Compound	Symmetry	Method	Result
PtZnCaGe₂	I-4m2, #119	PET-OMat-S (machine-learned potential)	C44 14.83 GPa; νH 0.379; polycrystalline longitudinal elastic wave velocity vl 3.656 km s⁻¹; aggregate shear-wave velocity VS 1.616 km s⁻¹; Debye temperature from elastic constants 202.9 K
NiCo₂Fe	P4mm, #99	MEAM (force field)	C44 88.35 GPa; νH 0.329; polycrystalline longitudinal elastic wave velocity vl 5.864 km s⁻¹; aggregate shear-wave velocity VS 2.962 km s⁻¹; Debye temperature from elastic constants 441.1 K
CuAlTeS	P-4	PET-MAD-S 1.6+D3(BJ) (machine-learned potential)	C44 39.81 GPa; highest Gamma-point phonon wavenumber of the calculated cell 419.9 cm-1; νH 0.314; polycrystalline longitudinal elastic wave velocity vl 4.748 km s⁻¹; aggregate shear-wave velocity VS 2.470 km s⁻¹; Debye temperature from elastic constants 293.0 K
Mg2AgInSe4	I-42m	optB88-vdW	C44 18.66 GPa; νH 0.374; polycrystalline longitudinal elastic wave velocity vl 3.860 km s⁻¹; aggregate shear-wave velocity VS 1.731 km s⁻¹; Debye temperature from elastic constants 191.7 K